PBEsol predicts that a neutral H vacancy (site 2 of 2) in CaH2CdO2Cl2 (space group P3m1) (32-atom cell) has a net spin moment of the cell of 1 μB and a largest spin moment on one atom of 0.800 μB.

HSE06 predicts that C substituting for O (site 1 of 4) in LaTaO4 (space group Cmc21) (12.5% C) has a lattice constant a of 4.034 Å, a lattice constant b of 14.68 Å, a lattice constant c of 5.692 Å, a mean distance from the doped site to its 2 nearest neighbours of 2.087 Å and a change in volume per atom of 2.527 %.